First-principles data

Si, V_Si-Sb_Si associate, lowest-energy structure taken separately for each charge by DFT-HSE06 (remark: the spin is unsure) => change in formation energy at a hydrostatic volume change of -1.5% (charge -1, Fermi level at the valence band top) -118 meV, change in formation energy at a hydrostatic volume change of +1.5% (charge -1, Fermi level at the valence band top) 104 meV, change in formation energy at -1% strain under uniaxial stress along [110] in the most favourable orientation (charge -1, Fermi level at the valence band top) -211 meV, change in formation energy at +1% strain under uniaxial stress along [110] in the most favourable orientation (charge -1, Fermi level at the valence band top) -81 meV
La substituting for Al near the a-Al₂O₃/a-InGa₃Zn₂O₈ interface, site in the amorphous InGa₃Zn₂O₈ film, 0.4 Å off interface 1, CN = 5 (O) by DFT-r2SCAN (remark: one site in one model; one charge is only metastable; the glass itself may hold the carrier; not converged with the cell's size) => transition level above valence band of amorphous InGa3Zn2O8 (+1/0) -0.02 eV
alpha-quartz SiO2 in P3221, Ga on Si's site next to Ge on Si's site, charge 0, spin 1/2, about C1 symmetry by DD-PBE0 on HSE06 geometries (remark: HSE06, which gave the structure, may spread the hole too far) => net spin on all the Ga atoms -0.01 electrons, net spin on all the Ge atoms -0.01 electrons, net spin on all the O atoms 1.02 electrons, net spin on all the Si atoms 0.00 electrons
GeO₂/Ge(001) interface, Ge atom (bonded to 4 O at 1.65 to 1.81 Å; 1.7 Å from the defect's centre; 4.2 Å into the amorphous GeO2 from the interface) at an O dangling bond (backed by one Ge) (charge -1; 5.1 Å into the amorphous GeO2 from the interface) in a stack by HSE06 ΔSCF (remark: atoms' shifts narrowly missed their lab check; one small model of the interface) => core-level Ge 2p binding-energy shift (relative to the same atom without the defect) -2.03 eV
diffusion of the pair of substitutional B and a vacancy on Si sites along the (101) twin boundary in MnP-type NiSi by DFT-r2SCAN (remark: not checked against measurements) => segregation energy from the same defect in bulk NiSi (negative if bound) -0.05 eV
interstitial O near the interfaces of Hf₀.₅Zr₀.₅O₂ on an interfacial SiO₂ layer on Si(001), 3.2 Å into the amorphous Hf0.5Zr0.5O2 from interface 3, the second interface of SiO2 with Hf0.5Zr0.5O2, bonded to 1 Hf + 2 Zr at charge -2 by DFT-HSE06 (remark: one site in one model; shallow levels aren't counted) => stable charge across the gap of Si -2 e
fluorinated monoclinic HfO₂(001), 7.6 nm⁻² bridging F, then 0.9 nm⁻² O swapped for 2 F each, recoil ejection of HfF from the surface, HfF given 16.03 eV along the outward surface normal as one unit, bound by 3 Hf-O and 3 Hf-F bonds, Hf 1.70 Å beneath the top atom, 1.06 nm² cell, T = 0 K, one MD run, leaving fragment counted as the kicked atoms and any ligands that stayed on them, without those that detached by r²SCAN molecular dynamics (remark: may be off, as the trajectory didn't conserve energy well) => magnetic moment within the departing fragment's atomic spheres (at 341.86 fs) 0.00 μB, magnetic moment within the departing fragment's atomic spheres (at 380.86 fs) 0.00 μB
InP in F-43m, ordered alloy formed by replacing 1 out of every 8 In atoms with B, charge-neutral In₇BP₈ cell with F-43m symmetry, sheared on the (111) plane in the [11-2] direction, remaining stresses relaxed to zero by DFT-r2SCAN => distance between the In-P neighbours that the load stretches most (at 17.5% shear strain) 2.711 Å, distance between the In-P neighbours that the load stretches most (at 21% shear strain) 2.735 Å, distance between the In-P neighbours that the load stretches most (at 24.5% shear strain) 2.764 Å, distance between the In-P neighbours that the load stretches most (at 28% shear strain) 2.799 Å, distance between the In-P neighbours that the load stretches most (at 29.8% shear strain) 2.880 Å
SiH₂Cl₂* → SiH₂Cl* + Cl* on NiSi₂(111), Si-terminated, 5.2 CH₂CHCH₂ nm⁻² precoverage, supercell area of 1.15 nm² by optB88-vdW//rev-vdW-DF2 (remark: the same calculation in rev-vdW-DF2 missed its lab check on clean surfaces' barriers; the layer has a lower arrangement that the search missed; the surface itself rearranges; the layer rearranges into a higher form than its reference, and a lower one may exist; the search may have missed a lower arrangement of the layer; the barrier may be too low, as DFT didn't follow the whole path) => energy of the transition state relative to the gas-phase reactant 1.18 eV
Mo(N(CH3)2)2 adsorbed on Mo/Si-terminated tetragonal MoSi2(110) by rev-vdW-DF2 => net Bader charge on the adsorbate -0.58 e, work function change on adsorption (one adsorbate per 1.25 nm²) -0.87 eV, highest harmonic wavenumber of the adsorbate 2989 cm-1
orthorhombic RhSi in Pnma, Be diffusing by the vacancy mechanism, Si-site species + V_Si pair, cell setting with b < a < c by DFT-r2SCAN (remark: not checked against measurements; activation energies built on it missed their lab check) => migration barrier (along [010]) 0.79 eV, upper bound on the migration barrier (in all three dimensions) 1.68 eV, top of the highest hop in which the guest moves (above the lowest guest-vacancy pair) 0.79 eV
indium zinc oxide (amorphous, 1 In per 2 Zn), O atom (bonded to 3 In and 1 Zn at 2.01 to 2.23 Å), pristine, quenched model 5 by DFT-r2SCAN (remark: such values missed their lab check; a learned potential made the glass) => quadrupole coupling C_Q of ¹⁷O 2.14 MHz, field-gradient asymmetry η 0.75
a-InGaZnO₄ obtained at a quenching rate of 3 K ps⁻¹, Zn atom (neighbours O at 1.89, 2.00 and 2.07 Å; H at 1.56 Å; nearest metal Zn at 2.71 Å; 1.56 Å from the defect) at an O vacancy holding one H (charge -1; as H on metal; the missing O was bonded to 2 In and 1 Zn; nearest metals In at 1.8 Å, In at 1.9 Å, Zn at 2.2 Å, Ga at 3.3 Å and Zn at 3.5 Å) by DFT-r2SCAN (remark: such values missed their lab check; a learned potential made the glass; it may ionize in a larger cell; metals trap two of the electrons, and in HSE06 such forms are almost never as stable as charge +1; the sign means little, as η is near 1) => quadrupole coupling C_Q of ⁶⁷Zn -19.7 MHz, field-gradient asymmetry η 0.92
clean (111) surface of iridium, N atom (in C8H24N4Ta; bonded to 2 C and Ta; one of 2 alike) of the adsorbed product of the step Ta(NMe2)5 → Ta(NMe2)4* + NMe2*, areal coverage of 0.98 per square nanometer by PBEsol ΔSCF on r²SCAN+rVV10 geometries (remark: its lab check passed, but had no case like this; the product may have lower forms; a charge-transfer final state, so the main line may lie higher) => core-level N 1s binding energy (from the Fermi level, calibrated to one measured line) 398.10 eV
monoclinic Al₇BN₈ in Cm, vanadium on the B site, ordered phase of the alloy by r²SCAN with HSE06 band edges (remark: this method missed its lab check on levels) => zero phonon line (electron capture at charge +1) 2.85 eV, relaxation energy (electron capture at charge +1) 0.76 eV, mean phonon energy (electron capture at charge +1) 93 meV, lower bound on the Huang Rhys factor (electron capture at charge +1) 8.1, classical barrier to nonradiative capture (electron capture at charge +1) 1.45 eV, emission width at 300 K (electron capture at charge +1) 0.64 eV
AlN, Ti_Al-Ge_Al associate, q = +1, S = 1/2, approximate Cs symmetry by DFT-HSE06 => net spin on all the Al atoms 0.04 electrons, net spin on all the Ge atoms 0.01 electrons, net spin on all the N atoms 0.08 electrons, net spin on all the Ti atoms 0.87 electrons
β-Ga₂O₃, Mg_Ga-Ge_Ga associate, charge +1, spin 1/2, on the Ga site with 4 O at a mean 1.84 Å and the Ga site with 6 O at a mean 2.00 Å, about C1 symmetry, nucleus: Ga with 4 O at 1.82 to 1.91 Å, 3.27 Å from the atom with the most spin by DD-PBE0 on HSE06 geometries => net spin on the atom (in its Voronoi cell) -0.004 electrons
the second intermediate in the aqueous cleavage of the Ta-O bond of TaO(OH)2-OTaO(OH)2 (a cluster model of Ta2O5) by F⁻, 4 further explicit waters, etchant at 1 mol/L, a path on which the metal first binds the new group; at this point: with the bond whole and a new group other than water on the metal by B3LYP-D4/C-PCM => Ta-O distance (bond to the leaving group) 2.146 Å, Ta-F distance (new bond) 1.998 Å, angle between the new bond and the bond to the leaving group 84 degrees
the gas-phase dissociative ionization e⁻ + Nb(tBu)Cl4 → Nb(tBu)Cl3 + Cl⁺ + 2 e⁻ by r²SCAN-D4//ωB97X-D3(BJ) (remark: not checked against measurements) => thermochemical threshold energy at 0 K 16.15 eV
hydroxylated rutile SnO₂(110) with 4.7 terminal OH and 4.7 bridging OH per nm², reaction O-H* + O-ZnEt* → (O)2Zn* + C2H6 (later ligand exchange; following O-H* + ZnEt2 → O-ZnEt* + C2H6; the grafted Zn is bonded to one O and one OH of the surface), 1.29 nm² supercell by rev-vdW-DF2//r²SCAN+rVV10 (remark: not checked against measurements; sensitive to the slab's thickness) => reaction energy (to the separated products) 0.57 eV, reaction energy (to the adsorbed products, before desorption) 0.20 eV, desorption energy of the gaseous product 0.37 eV
diffusion of the interstitial N along the (211) twin boundary in C11b WSi2 by RPBE (remark: not checked against measurements) => segregation energy from the same defect in bulk WSi2 (negative if bound) -1.82 eV
ordered Hf₀.₅Zr₀.₅O₂ in Pc, La_Zr-Al_Zr associate, polar orthorhombic phase, Hf and Zr in alternate (001) planes, charge -1, spin 1/2, about C1 symmetry, nucleus: O with 1 Al at 1.87 Å, 1 O at 2.09 Å, 1 Hf at 2.12 Å and 1 La at 2.46 Å, 2.09 Å from the atom with the most spin by r²SCAN on HSE06 geometries (remark: this charge is never the stable one) => quadrupole coupling eQVzz/h of ¹⁷O -6.39 MHz, net spin on the atom (in its Voronoi cell) 0.431 electrons
a-In–Ga–Zn–O with cation ratio In:Ga:Zn = 2:1:3, Ga atom (neighbours O at 1.90, 1.91, 1.92, 1.98 and 2.14 Å; nearest metal Zn at 2.78 Å), pristine, quenched model 7 by HSE06 ΔSCF on r²SCAN geometries (remark: not checked against measurements; a learned potential made the glass) => core-level Ga 2p binding-energy shift (relative to its element's mean in the defect-free film) 0.14 eV
antiferrodistortive TiSrO₃, V_Ti, total magnetic moment 0 μB for q = -2 and 1 μB for q = -3, metastable configuration at q = -2 by DFT-HSE06 (remark: one charge is never the lowest (negative U); one vibration describes it poorly; depends on the cell's size; may include a distortion of the host itself; from an extrapolated curve; such barriers missed their lab check, and real ones can be far lower) => classical capture barrier from the configuration-coordinate curves (electron capture at charge -2) 0.40 eV, Marcus capture barrier (electron capture at charge -2) 0.25 eV, Marcus capture barrier (hole capture at charge -3) 0.33 eV